Calculated properties

Q: What does rev-vdW-DF2//r2SCAN+rVV10 give for the reaction [C4H3N]H* + HfCp(NMe2)3 → [C4H3N]Hf(C5H5)(NMe2)2* + HNMe2 (HfCp(NMe2)3 = (cyclopentadienyl)tris(dimethylamido)hafnium) at a full inhibitor layer of pyrrole (bound by pyrrole → C4H4N* + ½ H2; 4.7 per nm²) on bare tungsten(110) (1.48 nm² of surface per supercell) (remark: not checked against measurements; an unconfirmed saddle)?
A: The transition-state level, with the zero of energy at the separated reactants is 0.64 eV and the barrier height measured from the adsorbed state is 1.57 eV.

Task: estimate the HSE06 hybrid DFT result for a Sb-on-N substitution (Sb_{N}) in β-silicon nitride in P6₃/m (charge -3, spin 1/2, on the N site with 3 Si at a mean 1.74 Å, about C1 symmetry, nucleus: Si with 4 N at 1.71 to 1.82 Å, 2.69 Å from the atom with the most spin) (remark: this charge is never the stable one; the isotropic part lacks core polarization).
Answer: ²⁹Si A-tensor principal component of least magnitude -3.24 MHz, ²⁹Si hyperfine parameter A2 (principal values ordered by magnitude) -3.43 MHz and silicon-29 hyperfine interaction along the principal axis of strongest coupling -16.6 MHz

Q: What does r2SCAN on r2SCAN+rVV10 geometries give for an unsupported (101) nanosheet comprising 6 cationic layers of t-HfO₂ (P42/nmc) (indexed on a 3.6 × 3.6 × 5.2 Å cell, 1×2 cell, bare, doped with 2 Al for Hf and 1 O vacancy per 89 Å² cell, dopants in the outermost cation layer) (remark: not checked against measurements)?
A: The reaction energy for Al doping from corundum with monoclinic HfO₂ as the by-product is 0.199 eV per Al and the change in the vacuum level difference across the slab relative to the undoped slab (surface closer to the dopants minus surface farther away) is -0.14 eV.

Task: estimate the r2SCAN meta-GGA result for oxygen vacancy near the a-Hf₀.₅Zr₀.₅O₂/a-SiO₂ interface (5.6 Å into the a-Hf₀.₅Zr₀.₅O₂ layer from interface 1, bonded to 3 Zr, EF at EV(a-Hf₀.₅Zr₀.₅O₂), reference: O₂ molecules) (remark: one site in one model; not checked against measurements).
Answer: formation energy (q = +1) 2.54 eV, formation energy (q = 0) 6.16 eV and formation energy (q = -2) 13.90 eV

Q: What does B3LYP-D4/C-PCM give for the first intermediate in the aqueous cleavage of the Mo-O bond of MoO2(OH)-OMoO2OH (a cluster model of MoO3) by acetic acid (3 further explicit waters, etchant at 1 mol/L, a path on which the metal first binds the new group; at this point: with the bond whole and a new group other than water on the metal)?
A: The Mo-O bond distance (bond to the leaving group) is 1.971 angstrom.

Q: What does optB88-vdW//rev-vdW-DF2 give for an adlayer of acac on Mo(111) (1.55 nm² cell, acac: acetylacetonate) (remark: not checked against measurements)?
A: The average formation energy per adsorbate at a coverage of 0.6 nm⁻², relative to gas-phase CH₄, H₂O and H₂ is 2.17 eV, the average formation energy per adsorbate at a coverage of 1.9 nm⁻², relative to gas-phase CH₄, H₂O and H₂ is 2.07 eV, the average formation energy per adsorbate at a coverage of 2.6 nm⁻², relative to gas-phase CH₄, H₂O and H₂ is 2.26 eV, the average formation energy per adsorbate at a coverage of 3.2 nm⁻², relative to gas-phase CH₄, H₂O and H₂ is 2.52 eV and the average formation energy per adsorbate at a coverage of 3.9 nm⁻², relative to gas-phase CH₄, H₂O and H₂ is 2.85 eV.

Task: estimate the r2SCAN meta-GGA result for an O atom (bonded to 1 In and 2 Ga; 3.98 Å from the defect) at an O vacancy (charge 0; the missing O was bonded to 1 Ga and 3 Zn; nearest metals Zn at 1.5 Å, Zn at 1.6 Å, Zn at 1.6 Å, Ga at 2.7 Å and In at 3.5 Å) in a-In–Ga–Zn–O with cation ratio In:Ga:Zn = 1:2:1 (remark: such values missed their lab check; a learned potential made the glass).
Answer: electric quadrupole coupling constant C_Q of the O-17 nucleus 5.22 MHz and η (EFG) 0.37

Q: What does r2SCAN+rVV10 give for the reaction Al* + 3 F* + 2 Hacac(g) → AlF(acac)2(g) + 2 HF(g) at the added Al atom (originally bonded to 5 F) on α-AlF₃(011̄2) with a single AlF₃ ad-unit (periodic surface cell, 1.92 nm² in area) (remark: this method missed its lab check on which materials etch)?
A: The energy of the overall reaction per atom removed is 2.40 eV.

Task: estimate the ωB97M-V//ωB97X-D3(BJ) result for gaseous CCl2 (name: dichloromethylene).
Answer: vertical ionization potential 10.02 eV, adiabatic ionisation potential (AIP) 9.16 eV and EA_adiab 1.53 eV

Q: What does PBEsol ΔSCF on HSE06 geometries give for an O atom (bonded to 1 C at 1.46 Å and 1 Si at 1.65 Å with an angle of 110°; 0.6 Å into the amorphous SiO2 from the interface at the C face (000-1) of 4H-SiC) in a stack of SiO₂/4H-SiC (polar faces, model 3) (remark: atoms' shifts narrowly missed their lab check; one small model of the interface)?
A: The O 1s BE shift (reference: mean peak position inside the amorphous SiO₂ film) is -0.87 eV, the O 1s BE shift due to initial-state effects, relative to the average BE inside the a-SiO₂ layer is 0.25 eV and the final-state term of ΔEB(O 1s) relative to the mean line inside the a-SiO₂ is -1.12 eV.

Task: estimate the rev-vdW-DF2 result for an ordered monolayer of the thiol C10H5F17S (R-SH → RS* + ½ H2, R = 1H,1H,2H,2H-perfluorodecyl) on (111) face of bare gold (2.29 × 10¹⁴ molecules/cm², 1 per cell) (remark: this kind of calculation missed its lab check; without the metal adatoms that real thiolates bind; such changes were mostly too negative; without the herringbone reconstruction).
Answer: work function shift relative to the uncoated surface -0.21 eV

Q: What does scalar-relativistic LDA give for the isolated neutral Zr–I diatomic system (lowest-energy state found, with respect to the isolated atoms) (remark: not checked against measurements)?
A: The pair potential V(r) at r = 0.8 Å is 613.5 eV, the pair potential V(r) at r = 0.9 Å is 388.7 eV, the pair potential V(r) at r = 1 Å is 257.1 eV, the pair potential V(r) at r = 1.1 Å is 173.9 eV, the pair potential V(r) at r = 1.2 Å is 118.6 eV and the pair potential V(r) at r = 1.3 Å is 81.19 eV.

Q: What does a mean-field microkinetic model on r2SCAN+rVV10//rev-vdW-DF2 (worse than guessing on published processes) give for the thermal Ru ALD recipe on Ru(0001) with Ru(CH₂CHCH₂)₂(cycloocta-1,5-diene) dosed first and HCOOH second (doses: 10 Pa for 2 s then 100 Pa for 10 s, with 5 s purges, cod: 1,5-cyclooctadiene) (remark: this model missed its lab check; the model has no sink for the precursor's carbon, so any that stays limits growth; self-limited growth, with solid C favoured)?
A: The net growth per cycle (GPC) of Ru at 400 °C is 0.28 atoms/nm².

Q: What does r2SCAN+rVV10 give for a free-standing Hf₀.₅Zr₀.₅O₂ slab (parent phase: monoclinic P21/c, orientation: (110), cation layers: 8) (ordered in alternate Hf and Zr planes, both in-plane lattice constants strained by +3%, zero adsorbate coverage) (remark: not checked against measurements; the k-mesh can miss a band edge)?
A: The two-surface average ionization energy (IE) is 6.12 eV, the E_vac − E_CBM averaged over both faces is 1.94 eV and the calculated band-gap energy (counting any surface states) is 4.2 eV.

Task: estimate the scalar-relativistic CCSD(T) result for an isolated pair of neutral O and Ge atoms (lowest electronic state found, head-on collision, by centre-of-mass energy) (remark: not checked against measurements).
Answer: distance of closest approach r0 at E = 1000 eV 0.3984 angstrom and distance of closest approach r0 at E = 3000 eV 0.2549 angstrom

Task: estimate the ωB97M-V//ωB97X-D3(BJ) result for gaseous MoHF4 (name: tetrafluorohydridomolybdenum) (remark: not checked against measurements; spin-contaminated; lacks the spin-orbit correction).
Answer: adiabatic ionization energy (rearranged cation) 9.24 eV

Q: What does ωB97M-V//ωB97X-D3(BJ) give for the gas-phase dissociation AlMe2(SiMe3) → AlMe(SiMe3) + CH3 (remark: not checked against measurements)?
A: The D_0 is 3.50 eV.

Task: estimate the r2SCAN+rVV10 result for SiCl4 adsorbed on bare GaP(110) (coverage 0.80 per nm², intact) (remark: at best metastable, as a reacted form is lower in r2SCAN+rVV10).
Answer: d_min(Cl_ads···Ga_surf), nonbonded 3.03 angstrom and largest-magnitude change in Si-Cl bond length on adsorption (signed) 0.017 angstrom

Q: What does r2SCAN molecular dynamics give for the recoil ejection of Al from the surface of bare AlN(10-10) (kick along the outward normal to the Al atom, which has 3 Al-N bonds to the surface and lies 0.21 Å below the highest atom, 0.93 nm² cell at 0 K, one trajectory after a recoil of 13.92 eV)?
A: The outward normal displacement of Al at t = 54.19 fs is 3.54 angstrom, the outward normal displacement of Al at t = 67.59 fs is 4.04 angstrom and the outward normal displacement of Al at t = 83.06 fs is 4.53 angstrom.

Task: estimate the r2SCAN meta-GGA result for N in an interstitial position (Nᵢ) in Rh₂Si in Pnma.
Answer: relaxation volume V_rel calculated with a supercell of 192 lattice sites 7.8 Å^3, separation between the defect atom and its nearest Si neighbour 1.85 angstrom and net atomic charge of the N defect atom from Bader analysis -1.74 e

Q: What does ωB97M-V/SMD//B3LYP-D4 with no outer waters give for the ligand-exchange equilibrium [MoO₃(C₂H₄NO₂)(H₂O)]⁻ + C₂H₅NO₂ ⇌ [MoO₃(C₂H₄NO₂)(C₂H₅NO₂)]⁻ + H₂O in water (ligand, in any protonation state: glycinate) (remark: not checked against measurements, and ωB97M-V/SMD's mean absolute error on binding constants is 8.1 log units)?
A: The logarithm of the equilibrium constant (log_10 K) at 25 °C is 1.1 and the standard-state reaction Gibbs free energy (25 °C) is -6.4 kJ mol⁻¹.

Q: What does LAK on r2SCAN geometries give for an In atom (neighbours O at 2.03, 2.07, 2.08 and 2.12 Å; nearest metal In at 3.25 Å; 2.13 Å from the defect) at an O vacancy (charge +1; the missing O was bonded to 3 In and 1 Ga; nearest metals In at 1.9 Å, In at 2.1 Å, Ga at 2.4 Å, In at 2.6 Å and In at 3.8 Å) in a-In-Ga-O (cation ratio In:Ga = 1:1) (remark: not checked against measurements; a learned potential made the glass; the isotropic part lacks core polarization; this form is never the stable one in HSE06)?
A: The Fermi contact term for ¹¹⁵In is 279 MHz, the principal ¹¹⁵In hyperfine coupling constant of least magnitude is 256 MHz, the A_mid(¹¹⁵In) (hyperfine principal value of intermediate magnitude) is 261 MHz and the largest-magnitude eigenvalue of the In-115 hyperfine matrix is 319 MHz.

Task: estimate the B3LYP-D4/C-PCM result for the fourth transition state in the aqueous cleavage of the Si-N bond of Si(NH2)3-NHSiF3 (a cluster model of silicon nitride) by H3PO4 (3 further explicit waters, etchant at 1 mol/L, associative path; at this point: Si-N breaks).
Answer: Si-N bond distance (bond to the leaving group) 2.486 angstrom and absolute value of the imaginary frequency 93 cm-1

Q: What does ωB97M-V//ωB97X-D3(BJ) give for the gas-phase dissociative ionization e⁻ + SnCl4(NCMe) → SnCl3(NCMe) + Cl⁺ + 2 e⁻ (NCMe: acetonitrile) (remark: not checked against measurements)?
A: The thermodynamic threshold (T = 0 K) is 16.45 eV.

Task: estimate the transition-state theory on HSE06-D3(BJ)//r2SCAN+rVV10 result for the reaction O-H* + HfCp(NMe2)3 → O-Hf(C5H5)(NMe2)2* + HNMe2 (HfCp(NMe2)3 = (cyclopentadienyl)tris(dimethylamido)hafnium) on NH₂/OH/NH-terminated amorphous Si₂N₂O (1.7, 3.4 and 3.4 groups/nm², respectively) (1.18 nm² supercell, gas pressure 10 Pa) (remark: r2SCAN+rVV10 missed its lab check on sticking probabilities; its edge-sharing tetrahedra may be unusually reactive; one patch of a glass that a learned potential made; the slab has a lower form).
Answer: Ea(from adsorbed state, 250 °C) in the Arrhenius rate law 0.06 eV, log10 of the rate constant from the adsorbed state in s⁻¹ at 250 °C 11.9, log kb (base 10, backward reaction, s⁻¹) at 250 °C 6.5 and log10 of the reaction probability at 250 °C 0.0

Q: What does ωB97M-V//ωB97X-D3(BJ) give for the polar dissociation of an isolated BCl(PH₃) molecule to B(PH₃)⁺ and Cl⁻ by electron impact (remark: not checked against measurements; a ground state's spin is unsure; the neutral has a lower form)?
A: The thermodynamic threshold (T = 0 K) is 8.08 eV.

Task: estimate the TASK on r2SCAN geometries result for Al-doped 4H-SiC (P6₃mc, 3.0×10²¹ cm⁻³, 6.25% of Si sites substituted) (uncharged dopants in a regular array, each on a hexagonal site next to 4 carbon atoms, r2SCAN lattice as before doping, 3m symmetry at the dopant, SOC ignored) (remark: not checked against measurements; another form is close in energy, and other methods may prefer it).
Answer: energy shift upon doping of the lowest component of the split valence band maximum -0.385 eV, VBM spectral weight (lowest split component) 20 %, doping shift ΔEv of the second-lowest-energy component of the split VB edge 0.223 eV and VBM spectral weight (second split component from the bottom) 78 %

Q: What does r2SCAN-D4/SMD//B3LYP-D4 give for the formation of GeH₃(OH) and Ge(OH)(GeH₃)₃ from H₂O and Ge(GeH₃)₃(OGeH₃) in aqueous solution (in pure water, 1 M undissociated molecules, continuum solvation only) (remark: checked against only a few measurements)?
A: The reaction Gibbs energy ΔrG at 25 °C is -5.6 kJ mol⁻¹.

Task: estimate the r2SCAN ΔSCF on r2SCAN+rVV10 geometries result for a Cl atom (in CH3Cl2Si; bonded to Si, and to Si of the surface) of reacted SiMeCl3 (split into CH3Cl2Si (on Co and Si) and Cl (on Co and Si)) on clean CoSi₂(111) surface with Si–Co–Si trilayer termination (adsorbed at an areal density of 0.91/nm²) (remark: not checked against measurements; other products may be lower).
Answer: core-level Cl 2p3/2 binding-energy shift (relative to Cl bonded to Si in gaseous SiMeCl3, after adding the adsorbate-free surface's work function) -1.99 eV, initial-state part of the Cl 2p3/2 shift (relative to Cl bonded to Si in gaseous SiMeCl3, after adding the adsorbate-free surface's work function) 0.99 eV and final-state (screening) part of the Cl 2p3/2 shift (relative to Cl bonded to Si in gaseous SiMeCl3, after adding the adsorbate-free surface's work function) -2.98 eV

Task: estimate the GGA-PBEsol result for the bcc Mo(110) / C2/m CuAl(010) junction (listed from the bottom up, matched at 19:2 surface cells, strained by up to 0.6%, each crystal's close-packed rows turned from the last one's by 2°) (remark: the same calculation in r2SCAN missed its lab check; an idealized interface).
Answer: Wad (CuAl on Mo) 3.73 J/m²

Task: estimate the scalar-relativistic r2SCAN result for the isolated neutral Mg–Ca diatomic system (pair potential normalized to the Coulomb repulsion of the bare nuclei, lowest electronic state obtained) (remark: not checked against measurements).
Answer: Coulomb screening function at an internuclear distance of 0.4 Å 0.130, Coulomb screening function at an internuclear distance of 0.45 Å 0.106, Coulomb screening function at an internuclear distance of 0.5 Å 0.0862, Coulomb screening function at an internuclear distance of 0.6 Å 0.0597, Coulomb screening function at an internuclear distance of 0.7 Å 0.0438 and Coulomb screening function at an internuclear distance of 0.8 Å 0.0338

Q: What does r2SCAN meta-GGA give for the migration of a lattice Si atom into a neighboring V_Si site in rhodium silicide in Pnma (jump vector (-0.37, -0.5, 0.11) in fractional coordinates, jump length 2.66 Å) (remark: not checked against measurements)?
A: The migration energy Em is 1.19 eV.